Compound & Symmetry & System & Theory & Remark & Result \\
\hline
C2H2(ads) → 2 CH(ads) on Ru(0001) with 3.9 preadsorbed O atoms per nm² & - & 1.02 nm² cell & harmonic transition-state theory on r2SCAN+rVV10//rev-vdW-DF2 & the same calculation in rev-vdW-DF2 missed its lab check on clean surfaces' barriers; any barrier to entering the layer is left out & log10 of the reaction probability per collision from the gas (300 °C, if the layer doesn't block it) 0.0 \\
hexagonal 2H-WS2 (P63/mmc) with S sites 2.08% occupied by Br (7.7×10²⁰ dopants/cm³) & - & bulk layered crystal, periodic array of neutral dopants, at the undoped r2SCAN+rVV10 lattice, no spin-orbit coupling & LAK on r2SCAN+rVV10 geometries & not checked against measurements; its carriers are neither clearly free nor bound & dopant scattering potential for electrons (rms matrix element times cell volume, between states 0.66 Å⁻¹ apart and 0.00 eV from the band edge) 54 eV Å³ \\
V_O filled by one H in low-density amorphous InGaZnO4 (mass density 5.53 g/cm³) & - & mean over sites, Fermi level at the conduction band minimum, against ½O2 and ½H2 & HSE06 & a learned potential made the glass; not checked against measurements; some of its traps are shallow in r2SCAN, and may ionise in a larger cell & formation energy (charge -1) 4.01 eV \\
amorphous In-Zn-O with In:Zn = 1:2 & - & O atom (bonded to 3 In; to 3 In and 1 Zn without the defect; 2.77 Å from the defect) at an O vacancy holding one H (charge +1; as H on metal; the missing O was bonded to 1 In and 3 Zn; nearest metals Zn at 1.6 Å, Zn at 2.3 Å, In at 2.3 Å, Zn at 2.9 Å and Zn at 3.6 Å) & r2SCAN & such values missed their lab check; a learned potential made the glass; includes a lasting rearrangement of the glass & quadrupole coupling C_Q of ¹⁷O 1.81 MHz; field-gradient asymmetry η 0.38 \\
gas-phase reaction Pt(PF3)2 → Pt(PF3) + PF3 & - & - & ωB97M-V//PBE0-D3(BJ) & not checked against measurements & bond dissociation enthalpy at 298 K 171.3 kJ/mol; Gibbs energy of reaction at 298 K and 1 bar 128 kJ/mol; Gibbs energy of reaction at 500 K and 1 bar 96 kJ/mol; Gibbs energy of reaction at 700 K and 1 bar 64 kJ/mol \\
gas-phase ion-pair formation e⁻ + ZnMe(OSiMe3) → ZnMe⁺ + OSiMe3⁻ + e⁻ & - & - & B2GP-PLYP-D3(BJ)//ωB97X-D3(BJ) & not checked against measurements & thermochemical threshold energy at 0 K 8.97 eV \\
first TS of Si-N cleavage (SiBN cluster model Si(OH)3-NHBH2, etching species F⁻, aqueous) & - & 3 further explicit waters, etchant at 1 mol/L, associative path; at this point: Si-F forms & B3LYP-D4/C-PCM & - & Si-N distance (bond to the leaving group) 1.756 Å; magnitude of the imaginary frequency 153 cm-1; Si-F distance (forming bond) 2.169 Å; angle between the forming bond and the bond to the leaving group 81 degrees \\
a bilayer of WSSe (S-W-Se from the bottom) on WSSe (Se-W-S from the bottom) midway between AbA BcB and AbA CaC stacking & - & sites lettered from the bottom, anions in capitals, doped by two symmetric gates, carriers at 300 K, atoms held fixed & r2SCAN+rVV10 & not checked against measurements & electronic free energy relative to AbA BcB stacking with 3×10¹³ electrons per cm² 15.17 meV per unit cell \\
the aqueous conversion of [Zr(C4H3O6)(OH)(H2O)3] (pentagonal bipyramidal, singlet, ligand bound by 1 alcohol O and 2 carboxyl O, protonated at alcohol O) to [Zr(C4H4O6)(OH)2(H2O)] (octahedral, singlet, ligand bound by 1 alcohol OH and 2 carboxyl O, protonated at alcohol O and coordinated alcohol O) & - & balanced by liquid water; ligand, in any protonation state: L-tartrate & LC-ωPBE-D3(BJ)/SMD//B3LYP-D4 with no outer waters & not checked against measurements & standard Gibbs energy change at 25 °C 0.7 kJ/mol \\
amorphous Al2O3 bearing 7.2 fluorine atoms per square nanometer & - & surface F atom (bonded to Al; accepting an H bond from S; 0.3 Å above the adsorbate-free surface's top heavy atom) beside intact adsorbed H2S, coverage 0.90 per nm² & r2SCAN+rVV10 & one small patch, and a learned potential made the glass; the surface is metastable, as it has a lower form; a bond of the surface opens & bond length F-Al 1.67 Å; hydrogen-bond length from H to its acceptor (accepted from S) 2.05 Å \\
hydroxylated monoclinic HfO2(-111), with 2.3 terminal OH and 2.3 bridging OH per nm² & - & O atom (bonded to C and Si, and to Hf of the surface) of intact adsorbed SiMe3(OEt), coverage 0.76 per nm² & HSE06 ΔSCF on r2SCAN+rVV10 geometries & not checked against measurements & core-level O 1s binding-energy shift (relative to O bonded to C and Si in gaseous SiMe3(OEt)) 0.44 eV \\
SrNiGe2 & No. 63 & r2SCAN structure, axes c < a < b & HSE06 + Boltzmann transport with a constant mean free path & the same calculation in r2SCAN missed its lab check; so anisotropic that a polycrystal's value can lie far from the mean & apparent carrier density from the size of the mean Hall coefficient at 295 K 5.33 ×10²² cm⁻³; Hall mobility at 295 K per nm of mean free path 0.818 cm²/(V s) \\
Mo (110), bare & - & reaction [C5H7O2]* + Mo(cht)(CO)3 → [C5H7O2]Mo(cht)(CO)2* + CO (Mo(cht)(CO)3 = tricarbonyl(cycloheptatriene)molybdenum) at a full inhibitor layer of acetylacetone (enol) (bound by Hacac → C5H7O2* + ½ H2; 3.3 per nm²), 1.54 nm² cell, gas at 10 Pa & transition-state theory on rev-vdW-DF2//r2SCAN+rVV10 & not checked against measurements; an unconfirmed saddle; with estimated vibrations & Arrhenius activation energy of the reaction from the adsorbed state (250 °C) 2.10 eV; log10 of the rate constant of the reaction from the adsorbed state in s⁻¹ (250 °C) -10.5; log10 of the reverse rate constant in s⁻¹ (250 °C) 11.5; log10 of the reaction probability per collision (250 °C) -24.0 \\
a-SiO2 (4.1 OH/nm²) & - & band of the Si-O stretch of OH bonded to Si (mixed with the bend of OH bonded to Si; motion of the slab's own bonds; one mode per cell) at the reacting site after the step O-H* + SiCl4 → O-SiCl3* + HCl, 1.5 nm² cell & r2SCAN+rVV10 & one small patch, and a learned potential made the glass; the product may have lower forms & mean length of the stretching bonds 1.630 Å; Cartesian force constant between the bond's two atoms (along the bond) 26.0 eV/Å²; share of the named motion in the band 50 % \\
orthorhombic Hf0.5Zr0.5O2 thin film between (111)-oriented TiN electrodes & - & added N atom (bonded to 3 Ti at 2.08 to 2.27 Å and 2 Hf at 2.14 to 2.30 Å; 1.4 Å outside the electrode's outer plane that the polarization points away from) at N on O's site (1.4 Å outside the electrode's outer plane that the polarization points away from) in a stack & r2SCAN ΔSCF & atoms' shifts narrowly missed their lab check; one small model of the interface; the stack's own moments are left out & core-level N 1s binding energy (from the Fermi level, calibrated to one measured line) 396.86 eV; core-level N 1s binding-energy shift (relative to the mean line inside the electrode without the defect) -0.20 eV \\
interstitial hydrogen in amorphous indium gallium zinc oxide (In:Ga:Zn = 3:1:2) & - & mean over samples & HISS + transition-state theory with r2SCAN prefactors & a learned potential made the glass; the activation energy is too high, to judge by measurements & activation energy of the defect's diffusivity (charge +1, 100 to 400 °C) 1.26 eV \\
amorphous oxide with a metal composition of In:Ga:Zn = 1:2:1 & - & O atom (neighbours Ga at 1.87 Å (which has 4 O), Ga at 2.07 Å (5 O), Zn at 2.20 Å (5 O), In at 2.21 Å (5 O); 3.01 Å from the defect) at interstitial H (charge -1; as H on metal; nearest metals Zn at 1.6 Å, In at 2.2 Å, Ga at 2.2 Å, Ga at 3.3 Å and Zn at 3.6 Å) & r2SCAN ΔSCF & not checked against measurements; a learned potential made the glass; usually not the lowest form at this charge; includes a lasting rearrangement of the glass; without the cell's charged background, about 0.2 eV higher per unit of positive charge & core-level O 1s binding-energy shift (relative to its element's mean in the defect-free film) 0.03 eV \\
amorphous oxide with a metal composition of In:Ga:Zn = 5:1:3 & - & O atom (bonded to 3 In; 2.65 Å from the defect) at an O vacancy (charge +2; the missing O was bonded to 1 Ga and 2 Zn; nearest metals Zn at 2.4 Å, Zn at 2.5 Å, Ga at 2.7 Å, In at 2.9 Å and Ga at 3.4 Å) & r2SCAN & not checked against measurements; a learned potential made the glass; without the cell's charged background, about 0.2 eV higher per unit of positive charge; with the core hole its sign may differ & initial-state O 1s binding-energy shift (relative to its element's mean in the defect-free film) 0.03 eV; initial-state O 1s binding-energy shift (relative to the same atom without the defect) 0.19 eV \\
wurtzite ZnO with Li on 8.33% of the cation sites and In on 8.33% of the cation sites & - & stress-free, one quasi-random Zn40Li4In4O48 cell, lowest unconstrained path found for polarization reversal in 48 formula units & HSE06 on r2SCAN+rVV10 geometries & not checked against measurements & switching barrier 42.1 meV per formula unit \\
F adsorbed on fluorite-type AuAl2(110) (one atom per surface cell) & - & 153 Å² surface cell & r2SCAN & the bare face reconstructs in this cell & mean Al-F bond length between added atoms and the substrate 1.85 Å \\
amorphous oxide with a metal composition of In:Ga:Zn = 1:3:2 & - & O atom (bonded to 1 In, 1 Ga and 1 Zn at 1.87 to 2.10 Å), defect-free, quenched sample 3 & r2SCAN with semicore states & such values missed their lab check; a learned potential made the glass & quadrupole coupling C_Q of ¹⁷O 4.45 MHz \\
(2×1)-reconstructed Si(100) carrying one F on every dimer atom & - & etch step (*Si)2(*SiF)Si• + HBr(g) → (*Si)2(*SiF)SiBr + H(g) (the dangling bond taking Br from HBr), 1.18 nm² cell & RPBE//r2SCAN+rVV10 & r2SCAN+rVV10 missed its lab check on barriers; semilocal DFT tends to lower or remove radicals' barriers & activation barrier (from the adsorbed state) 0.61 eV; transition-state energy (relative to the separated reactants) 0.73 eV; reverse barrier (from the adsorbed products) 0.07 eV; overall barrier (largest rise from any state to a later one, desorption included) 0.73 eV \\
gas-phase dissociation InMe2Cl → InMeCl + CH3 & - & - & r2SCAN-D4//ωB97X-D3(BJ) & not checked against measurements & bond dissociation energy at 0 K 2.37 eV \\
tetragonal (P42/nmc) ZrO2 with Ga on 6.25% of the cation sites and F on 3.12% of the anion sites & - & stress-free, one quasi-random Zr30Ga2O62F2 cell & HSE06 & not checked against measurements; the tetragonal cell is distorted, and is tetragonal only on average & calculated band gap (counting any defect levels) 5.84 eV \\